Calculations on HfNb2WSi2 (Fmm2) with DFT-r2SCAN yield an a-axis lattice constant of 5.098 Å, a lattice constant b of 8.747 Å, a c-axis length of 8.753 Å, a mass density of 10.28 g/cm^3, a mean nearest-neighbour distance of 2.610 Å and an average distance from Nb to its 15 nearest neighbors of 3.032 Å. Calculations on RhPt2Sn4 (C2/m) with DFT-r2SCAN (remark: doubtful: the k-mesh, or the interpolation on it, may be too coarse) yield an a-axis lattice constant of 7.322 Å and a lattice constant b of 4.240 Å. Calculations on Mo substituting for Fe (site 3 of 4) in Fe4Co7Pt3 (P4mm) (12.5% Mo) with DFT-PBEsol yield an a-axis lattice constant of 2.726 Å, a c-axis length of 22.42 Å, a ⟨d⟩ from the doped site to its 8 NNs of 2.522 Å and a lattice volume change on a per-atom basis of 0.728 %. With DFT-r2SCAN, we obtain for Au on the Cu site (AuCu) in Ti2CuSn (P4/mmm) (1 in 8) an a-axis lattice constant of 3.996 Å, a c-axis length of 4.158 Å, a ⟨d⟩ from the doped site to its 12 NNs of 2.901 Å and a lattice volume change on a per-atom basis of 1.026 %. With DFT-HSE06, we obtain for Se on the S site (SeS) in MgAg2SnS4 (P-42m) (1 in 16) an a-axis lattice constant of 5.678 Å, a c-axis length of 6.021 Å, a ⟨d⟩ from the doped site to its 4 NNs of 2.612 Å and a lattice volume change on a per-atom basis of 0.831 %. Calculations on Pb on the Ag site (PbAg) in Ag2GeS3 (Cm) (1 in 12) with DFT-r2SCAN yield an a-axis lattice constant of 7.071 Å, a lattice constant b of 11.80 Å, a c-axis length of 6.583 Å, a ⟨d⟩ from the doped site to its 4 NNs of 2.863 Å and a lattice volume change on a per-atom basis of 2.261 %. With DFT-r2SCAN, we obtain for Pd substituting for Pt in LiBa2PtO6 (Fm-3m) (1 in 4) an a-axis lattice constant of 8.084 Å and a lattice volume change on a per-atom basis of -0.219 %. Calculations on Sn3Se4 (C2/m) with DFT-r2SCAN yield an a-axis lattice constant of 15.49 Å, a lattice constant b of 4.030 Å, a c-axis length of 6.997 Å, a mass density of 5.691 g/cm^3, a mean nearest-neighbour distance of 2.815 Å and an angle between the a and c axes of the conventional cell of 116.1 °. With DFT-r2SCAN, we obtain for Cd on the Au site (CdAu) in Au2Cu (I4/mmm) (1 in 18) (remark: doubtful: the k-mesh, or the interpolation on it, may be too coarse) an a-axis lattice constant of 2.945 Å and a c-axis length of 10.79 Å. With DFT-r2SCAN, we obtain for As substituting for O (next to 1 Ti and 2 V) in TiVO4 (I41md) (1 in 24) an a-axis lattice constant of 6.500 Å, a c-axis length of 6.092 Å, a ⟨d⟩ from the doped site to its 3 NNs of 1.984 Å and a lattice volume change on a per-atom basis of 5.825 %. With DFT-r2SCAN, we obtain for ScHf2Co4Si4 (C2/m) an a-axis lattice constant of 7.456 Å, a lattice constant b of 12.52 Å and a c-axis length of 3.751 Å. With DFT-r2SCAN, we obtain for Mn on the Cu site (MnCu) in Cu2ZnGaTe4 (I-42m) (1 in 8) an a-axis lattice constant of 5.992 Å, a c-axis length of 12.19 Å, a ⟨d⟩ from the doped site to its 4 NNs of 2.691 Å and a lattice volume change on a per-atom basis of 1.487 %. Calculations on C (R-3m) with r2SCAN+rVV10 yield an a-axis lattice constant of 2.455 Å and a c-axis length of 20.68 Å. Calculations on Sn on the Ga site (SnGa) in LaZrNi4Ga2 (P-6m2) (1 in 8) with DFT-r2SCAN yield an a-axis lattice constant of 4.152 Å, a c-axis length of 8.770 Å, a ⟨d⟩ from the doped site to its 6 NNs of 2.550 Å and a lattice volume change on a per-atom basis of 1.357 %. With DFT-r2SCAN, we obtain for Re on the Mn site (ReMn) in Hf2CrMn3 (R-3m) (1 in 12) (remark: doubtful) an a-axis lattice constant of 5.192 Å, a c-axis length of 12.02 Å, a ⟨d⟩ from the doped site to its 6 NNs of 2.583 Å and a lattice volume change on a per-atom basis of 0.396 %. Calculations on Bi on the Te site (BiTe) in Ga2Se2Te (I4_1md) (1 in 6) with DFT-HSE06 yield an a-axis lattice constant of 7.374 Å, a c-axis length of 10.87 Å, a ⟨d⟩ from the doped site to its 2 NNs of 2.715 Å and a lattice volume change on a per-atom basis of 0.117 %. With DFT-r2SCAN, we obtain for Hf3SnN2 (P6_3/mmc) an a-axis lattice constant of 3.197 Å and a c-axis length of 20.14 Å. With DFT-r2SCAN, we obtain for Ti2Nb2CN3 (P4mm) an a-axis lattice constant of 3.084 Å and a c-axis length of 8.661 Å. With DFT-r2SCAN, we obtain for Pb7SSe4Te2 (C2/m) an a-axis lattice constant of 7.655 Å, a lattice constant b of 4.420 Å and a c-axis length of 25.36 Å. With r2SCAN+D3(BJ), we obtain for S on the I site (SI) (site 2 of 5) in NbI5 (niobium pentaiodide) (P2_1/c) (1 in 20) an a-axis lattice constant of 10.68 Å, a lattice constant b of 6.380 Å, a c-axis length of 14.05 Å, a mean nearest-neighbor distance d_NN of the dopant site of 2.151 Å and a lattice volume change on a per-atom basis of -2.593 %. With DFT-r2SCAN, we obtain for La2Ni2Sn (P4/mbm) an a-axis lattice constant of 7.581 Å and a c-axis length of 3.907 Å. Calculations on K on the Sr site (KSr) in Sr2SnO4 (strontium orthostannate) (P4_2/ncm) (1 in 8) with DFT-r2SCAN yield an a-axis lattice constant of 5.784 Å, a c-axis length of 12.57 Å, a ⟨d⟩ from the doped site to its 7 NNs of 2.790 Å and a lattice volume change on a per-atom basis of 0.950 %. Calculations on Sn on the Ag site (SnAg) in chalcopyrite silver aluminum telluride (1 in 8) with DFT-r2SCAN yield an a-axis lattice constant of 6.511 Å, a c-axis length of 11.91 Å, a ⟨d⟩ from the doped site to its 4 NNs of 3.055 Å and a lattice volume change on a per-atom basis of 2.679 %. With DFT-r2SCAN, we obtain for Pd2AgSn2 (P-3m1) an a-axis lattice constant of 4.581 Å and a c-axis length of 5.443 Å. With DFT-r2SCAN, we obtain for Hf on the Ca site (HfCa) in Ca2In8Sn (Cmmm) (1 in 6) an a-axis lattice constant of 6.505 Å, a lattice constant b of 6.494 Å, a c-axis length of 13.78 Å, a ⟨d⟩ from the doped site to its 12 NNs of 3.218 Å and a lattice volume change on a per-atom basis of -2.387 %. Calculations on Bi substituting for S in GaS (R-3m) (1 in 26) with r2SCAN+D3(BJ) yield an a-axis lattice constant of 3.623 Å, a c-axis length of 23.21 Å, a ⟨d⟩ from the doped site to its 3 NNs of 2.627 Å and a lattice volume change on a per-atom basis of 1.829 %. With DFT-PBEsol, we obtain for Bi substituting for Te (4-fold site) in SrTe3 (P-421m) (1 in 24) an a-axis lattice constant of 7.783 Å, a c-axis length of 4.110 Å, a ⟨d⟩ from the doped site to its 4 NNs of 3.093 Å and a lattice volume change on a per-atom basis of -0.386 %. Calculations on Au on the Be site (AuBe) in BeSiP2 (I-42d) (1 in 16) with DFT-r2SCAN yield an a-axis lattice constant of 5.128 Å, a c-axis length of 10.26 Å, a ⟨d⟩ from the doped site to its 4 NNs of 2.375 Å and a lattice volume change on a per-atom basis of 1.043 %. With DFT-r2SCAN, we obtain for Bi on the Sn site (BiSn) in Sr2ZrSnO6 (P2_1/c) (1 in 4) an a-axis lattice constant of 5.790 Å, a lattice constant b of 5.831 Å, a c-axis length of 10.04 Å, a ⟨d⟩ from the doped site to its 6 NNs of 2.191 Å and a lattice volume change on a per-atom basis of 2.062 %. With DFT-r2SCAN, we obtain for Sr2IrPt3Ge4 (P-4m2) an a-axis lattice constant of 4.284 Å and a c-axis length of 10.50 Å. With DFT-r2SCAN, we obtain for Si substituting for Nb in β-Nb2C (P-31m) (1 in 18) an a-axis lattice constant of 5.430 Å, a c-axis length of 4.934 Å, a ⟨d⟩ from the doped site to its 3 NNs of 2.310 Å and a lattice volume change on a per-atom basis of -0.708 %. Calculations on VSCl (C2/m) with r2SCAN+D3(BJ) yield an a-axis lattice constant of 11.88 Å, a lattice constant b of 3.243 Å, a c-axis length of 5.714 Å, a mass density of 3.596 g/cm^3, a mean nearest-neighbour distance of 2.335 Å and an angle between the a and c axes of the conventional cell of 96.41 °.